Simulation summary

PET-MAD-S 1.6 (machine-learned potential) gives La3YSc4Pt8 in #139 a formation enthalpy of -1.23 eV per atom.